Simulation summary

a-InGaZnO₄ cooled at a rate of 270 × 10¹² K/s, 13 O atoms (those within 4 Å of the defect) at an O vacancy holding one H (charge -1; as H on metal; the missing O was bonded to 2 In and 1 Ga; nearest metals In at 1.8 Å, Ga at 2.1 Å, In at 2.4 Å, In at 3.5 Å and Ga at 3.5 Å) by r2SCAN (remark: not checked against measurements; a learned potential made the glass; it may ionize in a larger cell; metals trap two of the electrons, and in HSE06 such forms are almost never as stable as charge +1; without the cell's charged background, about 0.2 eV higher per unit of positive charge) => mean initial-state O 1s binding-energy shift (relative to the same atoms without the defect) -0.24 eV